With HSE06, we obtain for the (110) surface plane of AlGa2Co3 [P4/mmm] (8.0 Å thick) a computed energy gap of 0.00 eV.

Calculations on Cu5Ni [C2/m] with TASK yield a computed energy gap of 0.00 eV.

With HSE06, we obtain for Ga2Sc4O [I4/mmm] a computed energy gap of 0.00 eV.

With PBEsol, we obtain for the (101) surface plane of MoNb4Ge3 [I4/mcm] (4.5 Å thick) a computed energy gap of 0.00 eV.